At the SG4 level, the Pt_{Cu} defect (site 3 of 3) in Cu2C3S3 (No. 2) (1 of 8 replaced) shows a density of states N(E) averaged over approximately E_F ± 0.4 eV of 0.245 states/eV per atom.

According to r2SCAN, FeCoPtNi5 (No. 123) has a density of states N(E) averaged over approximately E_F ± 0.4 eV of 0.854 states/eV per atom, a spin polarization near the Fermi level of -66.25 % and a largest atomic spin magnetic moment of 3.155 Bohr magnetons.

According to PBEsol, the S_{Te} defect in Sb3Te2Se2 (No. 12) (S doping level: 8.33%) has a density of states N(E) averaged over approximately E_F ± 0.4 eV of 0.372 states/eV per atom.

At the TASK level, Au substituting for W in WP2 (Cmc21) (25% Au) shows a density of states N(E) averaged over approximately E_F ± 0.4 eV of 0.279 states/eV per atom.

According to HLE17, the Pb_{Bi} defect in Ni2In2Bi (No. 156) (1 of 6 replaced) has a density of states N(E) averaged over approximately E_F ± 0.4 eV of 0.443 states/eV per atom.

At the r2SCAN level, the Mn_{Nb} defect (12-fold site) in Be2Nb3 (No. 127) (1 of 18 replaced) shows a density of states N(E) averaged over approximately E_F ± 0.4 eV of 0.810 states/eV per atom.

At the AM05 level, CoSn2 (No. 140) shows a density of states N(E) averaged over approximately E_F ± 0.4 eV of 0.582 states/eV per atom.

According to HSE12, Ga substituting for Zn (6-fold site) in TaZn2 (P63/mmc) (4.17% Ga) (remark: doubtful: the average over energy may be far from the value at the Fermi level itself, and can even change the other way) has a density of states N(E) averaged over approximately E_F ± 0.4 eV of 0.289 states/eV per atom.

According to r²SCAN+rVV10, a neutral Rh vacancy in CrIr2Rh (I-4m2) (32-atom cell) has a density of states N(E) averaged over approximately E_F ± 0.4 eV of 0.960 states/eV per atom, a spin polarization near the Fermi level of 11.92 %, a net spin magnetisation per cell of 17.24 Bohr magnetons and a largest atomic spin magnetic moment of 2.648 Bohr magnetons.

According to LDA, ScU3Re8 (No. 156) has a density of states N(E) averaged over approximately E_F ± 0.4 eV of 1.718 states/eV per atom, a spin polarization near the Fermi level of 6.69 % and a largest atomic spin magnetic moment of 0.653 Bohr magnetons.

According to PBEsol, the Ca_{Sr} defect in Sr3Rh2Zn (No. 167) (1 of 12 replaced) has a density of states N(E) averaged over approximately E_F ± 0.4 eV of 0.450 states/eV per atom.

At the HSE06 level, BaMo3Se3 (No. 176) shows a density of states N(E) averaged over approximately E_F ± 0.4 eV of 0.284 states/eV per atom.

At the r2SCAN level, Pd6SnSb2 (No. 189) (remark: doubtful) shows a density of states N(E) averaged over approximately E_F ± 0.4 eV of 0.367 states/eV per atom.

At the HSE06 level, SrCu3Ge2 (No. 194) shows a density of states N(E) averaged over approximately E_F ± 0.4 eV of 0.332 states/eV per atom.

At the r2SCAN level, the V_{Ag}[0] defect in Mg2AgGeTe4 (No. 121) (32-atom simulation cell) shows a density of states N(E) averaged over approximately E_F ± 0.4 eV of 0.260 states/eV per atom.

According to r²SCAN+SOC, Ta3PbS6 (No. 193) has a density of states N(E) averaged over approximately E_F ± 0.4 eV of 0.297 states/eV per atom.

At the PBEsol level, the V_{In}[0] defect in La3InSn3 (No. 2) (28-atom simulation cell) shows a density of states N(E) averaged over approximately E_F ± 0.4 eV of 0.766 states/eV per atom.

At the r2SCAN level, Cu2NiAlTe4 (No. 121) shows a density of states N(E) averaged over approximately E_F ± 0.4 eV of 0.674 states/eV per atom and an alloy formation enthalpy from the I-42m parent compounds Cu3AlTe4 and Ni3AlTe4 of 6.791 meV per atom.

At the r²SCAN+rVV10 level, the Ir_{Pt} defect (site 1 of 4) in V2Pt9Ag (No. 123) (1 of 18 replaced) shows a density of states N(E) averaged over approximately E_F ± 0.4 eV of 0.875 states/eV per atom, a spin polarization near the Fermi level of 26.83 % and a largest atomic spin magnetic moment of 1.356 Bohr magnetons.

According to PBEsol, the In_{Ga} defect in GaAl5 (No. 164) (1 of 4 replaced) has a density of states N(E) averaged over approximately E_F ± 0.4 eV of 0.418 states/eV per atom.

At the r2SCAN level, the Cu_{Ag} defect (next to 10 Ag) in ScAg5 (No. 123) (1 of 20 replaced) shows a density of states N(E) averaged over approximately E_F ± 0.4 eV of 0.412 states/eV per atom.

According to PBEsol, Si substituting for Sn (site 4 of 4) in Au5Cu3Sn8 (P-3m1) (1 in 24) has a density of states N(E) averaged over approximately E_F ± 0.4 eV of 0.349 states/eV per atom.

According to r²SCAN+SOC, the As_{Ge} defect in Zr4NiGe (No. 97) (1 of 4 replaced) has a density of states N(E) averaged over approximately E_F ± 0.4 eV of 1.030 states/eV per atom.

According to HSE06, the V_{Al}[0] defect in Y2Fe3Al (No. 194) (36-atom simulation cell) (remark: doubtful: the cells may be in different spin or electronic states, so their differences needn't come from the stated change) has a density of states N(E) averaged over approximately E_F ± 0.4 eV of 0.590 states/eV per atom, a spin polarization near the Fermi level of -29.31 %, a net spin magnetisation per cell of 39.11 Bohr magnetons and a largest atomic spin magnetic moment of 2.852 Bohr magnetons.

According to r2SCAN, Ta12RhAuSb2 (No. 25) has a density of states N(E) averaged over approximately E_F ± 0.4 eV of 0.761 states/eV per atom and an alloy formation enthalpy from the P-4m2 parent compounds Ta6RhSb and Ta6AuSb of -2.664 meV per atom.

At the PBEsol level, Ru substituting for Zr (6-fold site) in hexagonal ZrO (P-62m) (1 in 18) shows a density of states N(E) averaged over approximately E_F ± 0.4 eV of 0.212 states/eV per atom.

At the r2SCAN level, LaY3Sc4Pt8 (No. 139) shows a density of states N(E) averaged over approximately E_F ± 0.4 eV of 0.566 states/eV per atom.

At the r2SCAN level, a neutral O interstitial in Sc2HfZr4Ti (P4/mmm) (32-atom cell) shows a density of states N(E) averaged over approximately E_F ± 0.4 eV of 1.271 states/eV per atom.

At the PBEsol level, the Y_{Sc} defect in ScRhGe (No. 62) (1 of 8 replaced) shows a density of states N(E) averaged over approximately E_F ± 0.4 eV of 0.489 states/eV per atom.

At the rev-vdW-DF2 level, L12 Ni3Ge (No. 221) shows a density of states N(E) averaged over approximately E_F ± 0.4 eV of 0.688 states/eV per atom.

According to HISS, Fe2CoPt7Ni4 (No. 99) has a density of states N(E) averaged over approximately E_F ± 0.4 eV of 0.291 states/eV per atom, a spin polarization near the Fermi level of -31.72 % and a largest atomic spin magnetic moment of 3.527 Bohr magnetons.

According to PBEsol, the Si_{Ga} defect in Ca3Cu7Ga2 (No. 12) (1 of 6 replaced) has a density of states N(E) averaged over approximately E_F ± 0.4 eV of 0.468 states/eV per atom.